Experiment gives EuO (Fm-3m) a bulk modulus of 97 GPa (halite, isothermal). When rocksalt EuO is calculated with PBEsol, the bulk modulus is 112 GPa.